Simulation summary

When In2AlP2Sb (Imm2) (+1.5% biaxial strain in the (100) plane, other dimensions held) is calculated with PET-OMAD-S (machine-learned potential), the energy relative to the unstrained cell is 5.237 meV/atom and the mean in-plane stress, positive in tension is 2.028 GPa.

When monoclinic TaNbO5 (Pm) (+1% (001) biaxial strain) is calculated with DFT (PBEsol), the energy relative to the unstrained cell is 3.734 meV/atom and the mean in-plane stress, positive in tension is 4.655 GPa.

We ran Stillinger-Weber (force field) on Cd2HgZnS4 (P3m1) (+0.8% biaxial strain in the (0001) plane) and found that its energy relative to the unstrained cell is 1.293 meV/atom and its mean in-plane stress, positive in tension is 1.077 GPa.

When In5Sb4Bi (R3m) (+1.6% biaxial strain in the (0001) plane) is calculated with DFT (PBEsol), the energy relative to the unstrained cell is 4.564 meV/atom and the mean in-plane stress, positive in tension is 1.265 GPa.

We ran DFT (PBEsol) on ilmenite NaSbO3 (R-3) (-0.5% (0001) biaxial strain) and found that its energy relative to the unstrained cell is 0.691 meV/atom and its mean in-plane stress, positive in tension is -1.437 GPa.

We ran PET-OMAD-S (machine-learned potential) on IrCu2Al3 (Cmmm) (+2.4% biaxial strain in the (001) plane) and found that its energy relative to the unstrained cell is 7.038 meV/atom and its mean in-plane stress, positive in tension is 3.652 GPa.

We ran SevenNet-0 (machine-learned potential) on Sr3TiRu2O9 (Cmmm) (+2.25% uniaxial strain along [100]) and found that its energy relative to the unstrained cell is 3.247 meV/atom and its uniaxial stress, positive in tension is 3.690 GPa.

We ran CHGNet 0.3.0+D3(BJ) (machine-learned potential) on trigonal GaAl2PAs2 (P3m1) (+0.75% (0001) biaxial strain) and found that its energy relative to the unstrained cell is 0.727 meV/atom and its mean in-plane stress, positive in tension is 0.427 GPa.

When W3Mo5N8 (P-3m1) (-1% uniaxial strain along [1-100]) is calculated with PET-OMat-S (machine-learned potential), the energy relative to the unstrained cell is 1.663 meV/atom and the uniaxial stress, positive in tension is -5.044 GPa.

We ran CHGNet 0.3.0 (machine-learned potential) on ThCr2Si2-type PrCo2Si2 ((001) in-plane biaxial strain of +1.6%, no out-of-plane cell relaxation) and found that its energy relative to the unstrained cell is 7.015 meV/atom and its mean in-plane stress, positive in tension is 4.278 GPa.

When β-Si3N4 (P63/m) (-2.4% (10-10) biaxial strain) is calculated with MACE-MPA-0 (machine-learned potential), the energy relative to the unstrained cell is 19.02 meV/atom and the mean in-plane stress, positive in tension is -12.39 GPa.

We ran DFT (PBEsol) on orthorhombic FeCoB2 (Pmn21) (-3% [010] uniaxial strain) (remark: doubtful) and found that its energy relative to the unstrained cell is 5.588 meV/atom.

We ran EAM (force field) on Fe2CoPd2Ni (Amm2) (-1.5% uniaxial strain along [010]) and found that its energy relative to the unstrained cell is 0.680 meV/atom and its uniaxial stress, positive in tension is -1.101 GPa.

We ran PBE+D3(BJ) on WMo3S5Se3 (Pm) (+6.75% shear strain between [010] and [001]) and found that its energy relative to the unstrained cell is 4.903 meV/atom and its shear stress is 1.080 GPa.

We ran PET-MAD-S 1.6 (machine-learned potential) on TaNbCN (Cm) (-2.4% uniaxial strain along [100]) and found that its energy relative to the unstrained cell is 7.726 meV/atom and its uniaxial stress, positive in tension is -9.490 GPa.

We ran MACE-MPA-0 (machine-learned potential) on LaFe2AsN (Cmcm) (-1% biaxial strain in the (100) plane) and found that its energy relative to the unstrained cell is 1.255 meV/atom and its mean in-plane stress, positive in tension is -1.480 GPa.